DFT results

We ran HSE06 on EuHCl (space group P4/nmm) and found that its volume is 19.2 Å^3/atom. We ran LDA on NiSe4S2F2 (space group Cm) and found that its volume is 18.4 Å^3/atom.